Sr<sub>3</sub>LaTi<sub>4</sub>N<sub>8</sub> (space group Pmm2) / r2SCAN, from the Fermi surface / ⟨ħω_p⟩: 1.72 eV
HfMo2O8 (space group C2/m), temperature: 300 / r2SCAN+rVV10 / lattice thermal conductivity along [001] at 300 K obtained by solving the BTE with r2SCAN force constants: 1.57 W m-1 K-1
SrLaC<sub>4</sub> (space group P4/mmm) / r2SCAN / volume: 17.8 Å³ per atom
Ruddlesden-Popper Ba<sub>2</sub>RuO<sub>4</sub> / r2SCAN+DMFT at 600 K, paramagnetic, with an assumed rate for phonons / DMFT resistivity at 600 K: 292 micro-ohm cm
Li<sub>2</sub>La<sub>2</sub>Pr<sub>4</sub>Ga (space group I4mm) / r2SCAN / enthalpy of formation: -0.13 eV atom⁻¹
Hf<sub>5</sub>Ge<sub>3</sub>B (space group P6<sub>3</sub>/mcm) / r2SCAN / rigidity modulus: 103 GPa / E-modulus: 250 GPa
TiTaVO<sub>6</sub> (space group P4<sub>2</sub>nm) / r2SCAN / wavenumber of the lowest optical phonon at the Γ point: 44 cm-1
Pb<sub>2</sub>MnUO<sub>6</sub> (space group R3) / r2SCAN+U / enthalpy of formation: -2.31 eV atom⁻¹
(100) ordered Sn<sub>2</sub>SiTe<sub>0.25</sub>Se<sub>1.25</sub>S<sub>2.5</sub> surface (space group P1) / r2SCAN+rVV10 / surface energy: 0.32 J m-2
(011) DyAlB<sub>4</sub> surface (space group Pbam) / r2SCAN / surface energy: 2.22 J m-2
FeZn<sub>3</sub> (space group Pm-3m), double counting: fixed, bands: r2scan, kelvin: 600 / r2SCAN+DMFT at 600 K with a fixed double counting / resistivity change with the assumed scattering rate scaled by 0.1: 38 % / electronic thermal conductivity κ<sub>e</sub> in the paramagnetic state at 600 K from DMFT: 15.9 W m-1 K-1
Nd<sub>7</sub>Ru<sub>8</sub>O<sub>24</sub> (space group Pm) / r2SCAN / volumetric mass density: 7.60 g/cm^3 / energy relative to competing phases: 61 meV per atom / D(E<sub>F</sub>): 0.28 per eV per atom